Computed values

## Sc2Zn3Ga (Pmm2)
DFT-r2SCAN results
formation energy: -0.49 eV per atom

## YMg5 (P6/mmm)
DFT-r2SCAN results
formation energy: 0.00 eV per atom

## ScHf2Al9 (P4/mmm)
DFT-r2SCAN results
formation energy: -0.44 eV per atom

## Ni5Zn2Al (I4/mmm)
DFT-r2SCAN results
formation energy: -0.31 eV per atom

## CsPbBeCl5 (C2/c)
r²SCAN+rVV10 results
formation energy: -1.74 eV per atom

## SrAg6Al2 (P4/mmm)
DFT-r2SCAN results
formation energy: -0.13 eV per atom

## La5Rh3In2 (I213)
DFT-r2SCAN results
formation energy: -0.74 eV per atom

## FeCo2Ni (Cmme)
DFT-r2SCAN results
formation energy: -0.04 eV per atom

## PaH2I2 (R-3m)
r²SCAN+rVV10 results
formation energy: -0.87 eV per atom

## Ba(PF6)Cl (R3m)
DFT-r2SCAN results
formation energy: -3.10 eV per atom

## Li3DyEr2Te6 (C2/m)
r²SCAN+rVV10 results
formation energy: -1.51 eV per atom

## Sc2CoNi2 (Immm)
DFT-r2SCAN results
formation energy: -0.34 eV per atom

## Zn8GaAl2 (C2/m)
DFT-r2SCAN results
formation energy: 0.05 eV per atom

## TiSn(PO4)2 (P21/m)
DFT-r2SCAN results
formation energy: -2.43 eV per atom

## Ba6PtAu2 (P21/c)
DFT-r2SCAN results
formation energy: -0.61 eV per atom

## Ca5Al2Si3O14 (C2/c)
DFT-r2SCAN results
formation energy: -3.26 eV per atom

## AgBi2CuO2Se2 (P-4m2)
DFT-r2SCAN results
formation energy: -0.69 eV per atom

## Rb6Au2H3Br (C2/m)
r²SCAN+rVV10 results
formation energy: -0.53 eV per atom

## AcMgPtZn2 (Imm2)
DFT-r2SCAN results
formation energy: -0.62 eV per atom

## SrThP2 (R-3m)
r²SCAN+rVV10 results
formation energy: -1.63 eV per atom

## LaMgSi (Pnma)
DFT-r2SCAN results
formation energy: -0.57 eV per atom

## Nb5Cu4Ge4 (I4/m)
DFT-r2SCAN results
formation energy: -0.38 eV per atom

## Rh3ZnC (Pm-3m)
DFT-r2SCAN results
formation energy: -0.10 eV per atom

## BaY2Te4 (Pnma)
r²SCAN+rVV10 results
formation energy: -1.85 eV per atom